Relaxed structures from a DFT study of Ga on Si's site next to Te on Si's site in Si (Fd-3m)

They can include metastable forms and reference structures, such as a clean host or a free molecule. Learned potentials proposed many of the starting structures, and made any amorphous part.

A periodic cell (GaSi214Te, net moment 1 μB), relaxed in HSE06:
216
Lattice="16.3327 0 0 0 0 16.3327 0 -16.3327 0" pbc="T T T"
Si 0.665 -15.641 0.71
Si 6.142 -15.646 0.696
Si 11.565 -15.65 0.684
Si 3.408 -12.913 0.696
Si 8.849 -12.927 0.684
Si 14.289 -12.928 0.683
Si 0.68 -10.204 0.683
Si 6.127 -10.206 0.684
Si 11.569 -10.206 0.682
Si 3.405 -7.489 0.684
Si 8.849 -7.485 0.682
Si 14.294 -7.481 0.677
Si 0.695 -4.784 0.701
Si 6.127 -4.766 0.683
Si 11.573 -4.761 0.677
Si 3.414 -2.057 0.71
Si 8.851 -2.042 0.683
Si 14.271 -2.027 0.701
Si 4.763 -14.291 2.046
Si 10.207 -14.289 2.044
Si 7.485 -11.569 2.043
Si 12.928 -11.566 2.043
Si 4.766 -8.848 2.044
Si 10.209 -8.846 2.043
Si 15.651 -8.845 2.042
Si 7.489 -6.126 2.043
Si 12.932 -6.123 2.04
Si 10.21 -3.404 2.042
Si 15.655 -3.4 2.034
Si 2.041 -0.681 2.047
Si 15.65 -14.273 2.06
Si 2.039 -11.557 2.053
Si 2.042 -6.143 2.06
Si 4.782 -3.405 2.06
Si 7.497 -0.683 2.053
Si 12.912 -0.68 2.06
Si 3.402 -15.652 3.406
Si 8.851 -15.649 3.409
Si 14.287 -15.65 3.406
Si 0.679 -12.918 3.415
Si 6.125 -12.93 3.405
Si 11.568 -12.928 3.403
Si 3.405 -10.204 3.409
Si 8.847 -10.207 3.403
Si 14.29 -10.206 3.402
Si 0.68 -7.496 3.413
Si 6.127 -7.487 3.403
Si 11.57 -7.484 3.401
Si 3.405 -4.768 3.406
Si 8.849 -4.765 3.402
Si 14.294 -4.761 3.398
Si 0.678 -2.044 3.403
Si 6.136 -2.043 3.415
Si 11.559 -2.042 3.413
Si 2.042 -14.289 4.764
Si 7.486 -14.29 4.765
Si 12.927 -14.289 4.764
Si 4.765 -11.569 4.765
Si 10.207 -11.568 4.764
Si 15.649 -11.563 4.767
Si 2.042 -8.85 4.767
Si 7.486 -8.847 4.764
Si 12.929 -8.846 4.763
Si 4.766 -6.128 4.764
Si 10.209 -6.126 4.763
Si 15.651 -6.125 4.761
Si 2.041 -3.405 4.762
Si 7.492 -3.405 4.767
Si 12.929 -3.404 4.761
Si 4.766 -0.68 4.764
Si 10.204 -0.68 4.767
Si 15.65 -0.681 4.762
Si 0.677 -15.651 6.119
Si 6.125 -15.652 6.123
Si 11.563 -15.649 6.121
Si 3.403 -12.929 6.123
Si 8.846 -12.929 6.125
Si 14.288 -12.927 6.122
Si 0.678 -10.204 6.121
Si 6.126 -10.208 6.125
Si 11.568 -10.207 6.124
Si 3.405 -7.492 6.121
Si 8.847 -7.486 6.124
Si 14.29 -7.485 6.122
Si 0.68 -4.766 6.12
Si 6.127 -4.767 6.122
Si 11.569 -4.765 6.122
Si 3.404 -2.045 6.119
Si 8.851 -2.044 6.121
Si 14.288 -2.042 6.12
Si 4.766 -14.288 7.483
Si 10.206 -14.29 7.486
Si 15.65 -14.29 7.479
Si 2.044 -11.557 7.474
Si 7.486 -11.569 7.486
Si 12.928 -11.569 7.486
Si 15.649 -8.851 7.479
Si 4.765 -8.848 7.486
Si 10.207 -8.847 7.485
Si 2.039 -6.137 7.474
Si 7.485 -6.127 7.486
Si 12.928 -6.126 7.483
Si 4.765 -3.405 7.479
Si 10.204 -3.405 7.479
Si 15.647 -3.408 7.478
Si 2.04 -0.682 7.475
Si 7.497 -0.678 7.474
Si 12.918 -0.683 7.474
Si 3.401 -15.653 8.835
Si 8.849 -15.652 8.846
Si 14.275 -15.646 8.829
Si 0.67 -12.908 8.824
Si 6.124 -12.931 8.848
Si 11.566 -12.93 8.846
Si 3.403 -10.206 8.846
Si 8.846 -10.208 8.846
Si 14.288 -10.206 8.844
Si 0.679 -7.498 8.835
Si 6.125 -7.489 8.846
Si 11.568 -7.487 8.845
Si 3.409 -4.779 8.829
Si 8.849 -4.767 8.844
Si 14.289 -4.766 8.845
Si 6.147 -2.052 8.825
Si 0.678 -2.044 8.832
Si 11.557 -2.043 8.835
Si 7.489 -14.288 10.205
Si 12.926 -14.291 10.208
Si 2.058 -14.248 10.164
Si 4.766 -11.566 10.205
Si 10.206 -11.569 10.207
Si 15.65 -11.563 10.207
Si 2.042 -8.847 10.206
Si 7.486 -8.848 10.207
Si 12.927 -8.848 10.206
Si 4.763 -6.129 10.208
Si 10.207 -6.128 10.206
Si 15.65 -6.144 10.19
Si 2.014 -3.445 10.174
Si 7.492 -3.405 10.207
Si 12.911 -3.405 10.19
Si 4.807 -0.664 10.164
Si 10.208 -0.68 10.206
Si 15.61 -0.708 10.174
Si 0.524 -15.494 11.411
Si 3.561 -2.198 11.411
Si 6.136 -15.653 11.57
Si 11.566 -15.652 11.569
Si 3.401 -12.918 11.57
Si 8.849 -12.929 11.569
Si 14.275 -12.913 11.563
Si 0.677 -10.202 11.567
Si 6.125 -10.206 11.569
Si 11.563 -10.204 11.566
Si 3.402 -7.489 11.569
Si 8.851 -7.492 11.566
Si 14.287 -7.489 11.566
Si 0.665 -4.793 11.557
Si 6.142 -4.779 11.563
Si 11.565 -4.768 11.566
Si 14.261 -2.057 11.557
Si 8.852 -2.045 11.567
Si 10.208 -14.289 12.93
Si 4.807 -14.248 12.914
Si 2.04 -11.558 12.932
Si 7.497 -11.558 12.928
Si 12.918 -11.557 12.932
Si 10.204 -8.85 12.929
Si 4.766 -8.847 12.93
Si 15.65 -8.845 12.93
Si 2.041 -6.13 12.931
Si 7.497 -6.137 12.932
Si 12.912 -6.143 12.929
Si 15.6 -3.455 12.872
Si 10.21 -3.405 12.93
Te 2.07 -0.652 12.901
Si 7.496 -0.682 12.932
Si 12.925 -0.681 12.931
Si 15.61 -14.257 12.957
Si 4.797 -3.445 12.957
Si 8.852 -15.651 14.294
Si 14.261 -15.641 14.307
Si 0.678 -12.915 14.293
Si 6.147 -12.908 14.301
Si 11.557 -12.918 14.292
Si 3.404 -10.202 14.294
Si 8.851 -10.204 14.293
Si 14.288 -10.204 14.291
Si 0.678 -7.487 14.293
Si 6.136 -7.498 14.292
Si 11.559 -7.496 14.291
Si 3.414 -4.793 14.307
Si 8.851 -4.766 14.291
Si 14.271 -4.784 14.276
Si 6.14 -2.044 14.293
Si 11.568 -2.044 14.293
Si 3.561 -15.494 14.447
Ga 0.5 -2.222 14.471
Si 15.655 -6.117 15.649
Si 12.937 -3.4 15.649
Si 2.014 -14.257 15.694
Si 7.492 -14.29 15.654
Si 12.911 -14.273 15.654
Si 4.765 -11.563 15.654
Si 10.204 -11.563 15.655
Si 15.647 -11.562 15.657
Si 7.492 -8.851 15.655
Si 2.041 -8.845 15.654
Si 12.929 -8.845 15.654
Si 4.782 -6.144 15.654
Si 10.21 -6.125 15.654
Si 2.1 -3.455 15.704
Si 7.493 -3.408 15.657
Si 4.797 -0.708 15.694
Si 10.21 -0.681 15.654
Si 15.6 -0.622 15.704

A periodic cell (GaSi214Te, charge +1), relaxed in HSE06:
216
Lattice="16.3327 0 0 0 0 16.3327 0 -16.3327 0" pbc="T T T"
Si 0.68 -15.648 0.678
Si 6.132 -15.649 0.684
Si 11.567 -15.649 0.679
Si 3.405 -12.927 0.681
Si 8.848 -12.928 0.68
Si 14.288 -12.928 0.679
Si 0.681 -10.203 0.686
Si 6.126 -10.208 0.681
Si 11.567 -10.209 0.68
Si 3.405 -7.487 0.681
Si 8.847 -7.487 0.681
Si 14.288 -7.492 0.684
Si 0.681 -4.767 0.68
Si 6.126 -4.766 0.681
Si 11.566 -4.765 0.681
Si 3.406 -2.042 0.68
Si 8.842 -2.042 0.686
Si 14.288 -2.041 0.678
Si 4.768 -14.286 2.038
Si 10.208 -14.288 2.04
Si 15.651 -14.288 2.038
Si 2.044 -11.565 2.039
Si 7.487 -11.568 2.04
Si 12.927 -11.569 2.04
Si 4.765 -8.847 2.041
Si 10.207 -8.848 2.04
Si 15.649 -8.849 2.039
Si 2.042 -6.127 2.038
Si 7.486 -6.126 2.041
Si 12.925 -6.129 2.039
Si 4.766 -3.403 2.038
Si 10.204 -3.405 2.039
Si 15.648 -3.405 2.034
Si 2.044 -0.677 2.034
Si 7.488 -0.677 2.039
Si 12.927 -0.68 2.038
Si 3.405 -15.649 3.394
Si 8.843 -15.649 3.396
Si 14.284 -15.645 3.396
Si 0.676 -12.92 3.394
Si 6.126 -12.927 3.402
Si 11.566 -12.927 3.4
Si 3.405 -10.207 3.401
Si 8.847 -10.208 3.401
Si 14.288 -10.204 3.396
Si 0.684 -7.497 3.391
Si 6.126 -7.487 3.401
Si 11.567 -7.487 3.402
Si 3.409 -4.77 3.396
Si 8.846 -4.766 3.401
Si 14.288 -4.766 3.394
Si 0.679 -2.04 3.386
Si 6.136 -2.045 3.391
Si 11.559 -2.037 3.394
Si 2.051 -14.274 4.747
Si 15.641 -6.149 4.739
Si 2.04 -3.401 4.742
Si 12.914 -3.412 4.747
Si 4.788 -0.669 4.739
Si 15.653 -0.681 4.744
Si 7.489 -14.286 4.759
Si 12.926 -14.287 4.761
Si 4.766 -11.566 4.761
Si 10.207 -11.568 4.762
Si 15.65 -11.557 4.753
Si 2.042 -8.85 4.762
Si 7.486 -8.847 4.762
Si 12.925 -8.85 4.76
Si 4.766 -6.126 4.762
Si 10.205 -6.127 4.761
Si 7.489 -3.403 4.761
Si 10.196 -0.678 4.753
Si 0.651 -15.612 6.093
Si 6.134 -15.649 6.122
Si 11.55 -15.648 6.107
Si 3.403 -12.922 6.124
Si 8.846 -12.927 6.123
Si 14.287 -12.911 6.107
Si 0.681 -10.208 6.122
Si 6.126 -10.207 6.123
Si 11.566 -10.207 6.123
Si 3.409 -7.493 6.119
Si 8.846 -7.487 6.123
Si 14.288 -7.495 6.122
Si 0.704 -4.809 6.079
Si 6.132 -4.77 6.119
Si 11.561 -4.764 6.124
Si 3.449 -2.065 6.079
Si 8.847 -2.042 6.122
Si 14.251 -2.011 6.093
Si 15.525 -3.545 7.344
Si 2.184 -0.553 7.343
Si 4.781 -14.274 7.477
Si 10.205 -14.286 7.484
Si 15.637 -14.258 7.477
Si 2.041 -11.566 7.486
Si 7.488 -11.565 7.483
Si 12.925 -11.566 7.484
Si 15.648 -8.854 7.483
Si 4.766 -8.85 7.486
Si 10.204 -8.849 7.483
Si 2.04 -6.147 7.487
Si 7.489 -6.127 7.486
Si 12.913 -6.142 7.477
Si 4.786 -3.401 7.487
Si 10.205 -3.402 7.487
Si 7.493 -0.677 7.483
Si 12.897 -0.665 7.477
Si 8.849 -15.648 8.848
Si 14.231 -15.592 8.788
Si 0.679 -12.921 8.848
Si 11.547 -12.908 8.847
Si 3.406 -10.208 8.847
Si 8.842 -10.203 8.847
Si 14.288 -10.21 8.848
Si 0.679 -7.502 8.848
Si 6.136 -7.497 8.843
Si 3.449 -4.809 8.823
Si 8.847 -4.767 8.847
Te 0.689 -2.049 8.839
Si 6.141 -2.04 8.848
Si 11.56 -2.04 8.848
Si 3.434 -15.612 8.877
Si 6.134 -12.92 8.851
Si 11.559 -7.495 8.851
Si 14.251 -4.795 8.877
Si 2.05 -14.258 10.223
Si 7.489 -14.288 10.209
Si 12.903 -14.264 10.197
Si 4.775 -11.557 10.21
Si 10.195 -11.556 10.21
Si 15.648 -11.567 10.212
Si 2.044 -8.854 10.212
Si 12.927 -8.85 10.208
Si 7.488 -8.849 10.211
Si 4.788 -6.149 10.219
Si 10.196 -6.136 10.21
Si 15.653 -6.144 10.207
Si 7.493 -3.405 10.212
Si 12.897 -3.411 10.223
Si 4.783 -0.681 10.207
Si 10.206 -0.677 10.212
Si 2.184 -3.545 10.335
Ga 15.45 -0.478 10.41
Si 11.573 -15.653 11.568
Si 0.739 -15.592 11.629
Si 6.131 -15.645 11.576
Si 3.421 -12.911 11.573
Si 8.848 -12.928 11.572
Si 14.292 -12.934 11.568
Si 0.68 -10.21 11.572
Si 6.132 -10.204 11.572
Si 11.567 -10.209 11.572
Si 3.405 -7.495 11.572
Si 8.843 -7.492 11.572
Si 14.284 -7.492 11.576
Si 0.651 -4.795 11.609
Si 6.134 -4.766 11.572
Si 11.55 -4.781 11.573
Si 14.231 -2.1 11.629
Si 3.434 -2.011 11.608
Si 8.849 -2.041 11.572
Si 4.766 -14.287 12.934
Si 10.211 -14.292 12.929
Si 2.043 -11.566 12.935
Si 7.488 -11.569 12.933
Si 12.931 -11.572 12.929
Si 15.651 -8.85 12.933
Si 4.768 -8.85 12.935
Si 10.208 -8.849 12.933
Si 2.051 -6.141 12.947
Si 7.489 -6.129 12.935
Si 12.926 -6.127 12.934
Si 4.78 -3.412 12.946
Si 10.205 -3.404 12.935
Si 7.489 -0.68 12.933
Si 15.663 -14.264 12.957
Si 15.637 -3.411 12.963
Si 2.05 -0.665 12.963
Si 12.903 -0.691 12.957
Si 14.292 -15.653 14.287
Si 3.421 -15.648 14.31
Si 8.848 -15.649 14.293
Si 0.68 -12.908 14.313
Si 6.127 -12.927 14.294
Si 11.57 -12.93 14.29
Si 3.405 -10.207 14.294
Si 8.848 -10.209 14.293
Si 14.288 -10.209 14.293
Si 0.676 -7.495 14.301
Si 6.126 -7.487 14.294
Si 11.566 -7.488 14.294
Si 3.403 -4.764 14.299
Si 8.846 -4.765 14.294
Si 14.287 -4.782 14.31
Si 0.679 -2.04 14.3
Si 6.134 -2.037 14.301
Si 11.547 -2.041 14.313
Si 12.931 -14.292 15.649
Si 2.043 -14.286 15.655
Si 7.488 -14.288 15.652
Si 4.765 -11.568 15.653
Si 10.209 -11.57 15.651
Si 15.65 -11.556 15.665
Si 2.044 -8.849 15.656
Si 7.487 -8.848 15.653
Si 12.927 -8.849 15.652
Si 4.766 -6.127 15.655
Si 10.207 -6.126 15.653
Si 15.65 -6.136 15.664
Si 2.041 -3.402 15.655
Si 7.488 -3.405 15.656
Si 12.925 -3.404 15.655
Si 4.775 -0.678 15.664
Si 10.195 -0.678 15.665
Si 15.648 -0.677 15.654

A periodic cell (GaSi214Te, charge +1), relaxed in HSE06:
216
Lattice="16.3327 0 0 0 0 16.3327 0 -16.3327 0" pbc="T T T"
Si 11.567 -15.65 0.685
Si 0.666 -15.643 0.713
Si 6.142 -15.642 0.696
Si 3.412 -12.912 0.696
Si 8.851 -12.925 0.684
Si 14.288 -12.927 0.684
Si 0.681 -10.204 0.682
Si 6.13 -10.204 0.684
Si 11.57 -10.205 0.682
Si 3.405 -7.488 0.685
Si 8.85 -7.485 0.682
Si 14.293 -7.482 0.678
Si 0.692 -4.79 0.706
Si 6.128 -4.767 0.684
Si 11.573 -4.762 0.679
Si 3.412 -2.056 0.713
Si 8.851 -2.041 0.682
Si 14.265 -2.03 0.706
Si 4.765 -14.29 2.048
Si 10.208 -14.288 2.043
Si 7.488 -11.567 2.043
Si 12.928 -11.566 2.043
Si 4.766 -8.847 2.043
Si 10.21 -8.845 2.042
Si 15.65 -8.845 2.042
Si 7.489 -6.127 2.043
Si 12.931 -6.123 2.04
Si 10.21 -3.405 2.042
Si 15.653 -3.401 2.037
Si 2.041 -0.681 2.049
Si 15.649 -14.272 2.06
Si 2.038 -11.559 2.05
Si 2.042 -6.146 2.062
Si 4.782 -3.406 2.06
Si 7.495 -0.684 2.05
Si 12.909 -0.68 2.062
Si 3.403 -15.652 3.405
Si 14.287 -15.65 3.405
Si 8.85 -15.649 3.406
Si 0.679 -12.918 3.413
Si 6.128 -12.927 3.404
Si 11.569 -12.928 3.403
Si 3.406 -10.205 3.406
Si 8.849 -10.206 3.403
Si 14.289 -10.205 3.402
Si 0.679 -7.498 3.414
Si 6.127 -7.486 3.403
Si 11.571 -7.484 3.401
Si 3.405 -4.768 3.405
Si 8.85 -4.766 3.402
Si 14.293 -4.762 3.399
Si 0.678 -2.044 3.404
Si 6.136 -2.043 3.413
Si 11.557 -2.043 3.414
Si 2.042 -14.287 4.762
Si 7.488 -14.288 4.763
Si 12.928 -14.288 4.763
Si 4.766 -11.567 4.763
Si 10.209 -11.567 4.763
Si 15.649 -11.562 4.766
Si 2.042 -8.851 4.768
Si 7.488 -8.846 4.763
Si 12.929 -8.845 4.762
Si 4.766 -6.127 4.763
Si 10.21 -6.126 4.762
Si 15.65 -6.126 4.762
Si 2.042 -3.405 4.761
Si 7.493 -3.405 4.766
Si 12.929 -3.405 4.762
Si 4.768 -0.68 4.762
Si 10.203 -0.68 4.768
Si 15.649 -0.68 4.761
Si 6.128 -15.651 6.121
Si 0.678 -15.649 6.116
Si 11.566 -15.649 6.121
Si 3.403 -12.927 6.121
Si 8.848 -12.928 6.123
Si 14.287 -12.925 6.121
Si 0.678 -10.205 6.122
Si 6.127 -10.207 6.123
Si 11.569 -10.206 6.123
Si 3.406 -7.489 6.121
Si 8.849 -7.486 6.123
Si 14.289 -7.485 6.122
Si 0.681 -4.766 6.12
Si 6.13 -4.768 6.121
Si 11.57 -4.765 6.122
Si 3.406 -2.045 6.116
Si 8.85 -2.044 6.121
Si 14.289 -2.041 6.12
Si 4.771 -14.284 7.478
Si 10.208 -14.288 7.483
Si 15.65 -14.288 7.476
Si 2.046 -11.557 7.473
Si 7.488 -11.566 7.483
Si 12.928 -11.567 7.484
Si 4.766 -8.846 7.483
Si 10.209 -8.846 7.484
Si 15.649 -8.85 7.478
Si 2.038 -6.134 7.476
Si 7.488 -6.126 7.484
Si 12.928 -6.126 7.482
Si 4.767 -3.405 7.476
Si 10.205 -3.405 7.478
Si 15.646 -3.409 7.479
Si 2.041 -0.681 7.468
Si 7.498 -0.676 7.473
Si 12.921 -0.684 7.476
Si 3.402 -15.653 8.824
Si 8.851 -15.651 8.844
Si 14.275 -15.642 8.829
Si 0.67 -12.905 8.821
Si 6.127 -12.927 8.844
Si 11.567 -12.927 8.843
Si 3.404 -10.204 8.844
Si 8.848 -10.207 8.844
Si 14.287 -10.204 8.842
Si 0.679 -7.496 8.835
Si 6.128 -7.488 8.843
Si 11.569 -7.486 8.844
Si 3.412 -4.779 8.829
Si 8.851 -4.768 8.842
Si 14.288 -4.767 8.844
Si 6.15 -2.052 8.821
Si 0.682 -2.04 8.827
Si 11.558 -2.043 8.835
Si 7.494 -14.284 10.201
Si 12.923 -14.29 10.206
Si 2.066 -14.244 10.161
Si 4.771 -11.561 10.201
Si 10.208 -11.567 10.205
Si 15.65 -11.559 10.205
Si 2.042 -8.845 10.204
Si 7.488 -8.846 10.205
Si 12.928 -8.846 10.205
Si 4.765 -6.132 10.206
Si 10.208 -6.127 10.205
Si 15.649 -6.143 10.189
Si 2.012 -3.441 10.176
Si 7.496 -3.405 10.205
Si 12.912 -3.405 10.189
Si 4.81 -0.656 10.161
Si 10.209 -0.68 10.204
Si 15.613 -0.71 10.176
Si 0.554 -15.509 11.426
Si 3.546 -2.168 11.426
Si 6.148 -15.653 11.569
Si 11.566 -15.652 11.569
Si 3.402 -12.907 11.569
Si 8.851 -12.927 11.568
Si 14.275 -12.912 11.559
Si 0.678 -10.2 11.566
Si 6.128 -10.204 11.568
Si 11.566 -10.204 11.565
Si 3.403 -7.488 11.569
Si 8.85 -7.489 11.565
Si 14.287 -7.488 11.567
Si 0.666 -4.796 11.56
Si 6.142 -4.779 11.559
Si 11.567 -4.768 11.567
Si 14.259 -2.056 11.56
Si 8.855 -2.044 11.566
Si 10.209 -14.287 12.929
Si 4.81 -14.245 12.905
Si 2.041 -11.552 12.93
Si 7.498 -11.557 12.925
Si 12.921 -11.559 12.933
Si 10.203 -8.851 12.929
Si 4.768 -8.846 12.929
Si 15.649 -8.844 12.93
Si 2.041 -6.133 12.931
Si 7.496 -6.134 12.933
Si 12.909 -6.146 12.93
Si 15.592 -3.462 12.871
Si 10.211 -3.405 12.93
Te 2.05 -0.672 12.921
Si 7.503 -0.681 12.93
Si 12.922 -0.681 12.931
Si 15.613 -14.259 12.959
Si 4.796 -3.441 12.959
Si 8.855 -15.649 14.294
Si 14.258 -15.643 14.305
Si 0.682 -12.91 14.29
Si 6.15 -12.905 14.301
Si 11.558 -12.918 14.292
Si 3.406 -10.2 14.294
Si 8.85 -10.205 14.293
Si 14.289 -10.203 14.291
Si 0.678 -7.487 14.294
Si 6.136 -7.497 14.292
Si 11.557 -7.498 14.292
Si 3.412 -4.796 14.305
Si 8.851 -4.766 14.291
Si 14.265 -4.79 14.28
Si 6.145 -2.04 14.29
Si 11.568 -2.044 14.294
Si 3.546 -15.509 14.417
Ga 0.479 -2.243 14.492
Si 2.012 -14.259 15.691
Si 7.496 -14.288 15.654
Si 12.912 -14.272 15.655
Si 4.767 -11.559 15.654
Si 10.205 -11.561 15.655
Si 15.646 -11.562 15.658
Si 2.042 -8.844 15.655
Si 7.493 -8.85 15.655
Si 12.929 -8.845 15.654
Si 4.782 -6.143 15.655
Si 10.21 -6.126 15.654
Si 15.654 -6.12 15.651
Si 2.101 -3.462 15.711
Si 7.493 -3.409 15.658
Si 12.935 -3.401 15.651
Si 4.796 -0.71 15.691
Si 10.211 -0.68 15.655
Si 15.593 -0.621 15.711
